First-principles data

compound	system	method	remark	initial-state chemical shift of the Ga 1s binding energy from its mean in the defect-free film [eV]	defect-induced initial-state shift in the Ga 1s binding energy of the same atom [eV]
amorphous InGaZnO4 quenched at 3 K/ps	Ga atom (with a share of the trapped electrons; neighbours O at 1.86, 1.91 and 1.93 Å; nearest metal Zn at 2.54 Å; 1.45 Å from the defect) at an O vacancy (charge 0; the missing O was bonded to 1 In, 1 Ga and 2 Zn; nearest metals Ga at 1.5 Å, Zn at 1.5 Å, In at 2.2 Å, Zn at 2.5 Å and Zn at 3.6 Å)	r2SCAN meta-GGA	not checked against measurements; a learned potential made the glass; with the core hole its sign may differ	0.05	0.08